{"compound": "Ti6CuAl2", "space_group": "P-62m", "method": "PET-MAD-S 1.6 (machine-learned potential)", "E_form [eV atom⁻¹]": -0.22}
{"compound": "GePRu2Sr", "space_group": "I4mm", "method": "GGA-PBEsol", "E_form [eV atom⁻¹]": -0.75}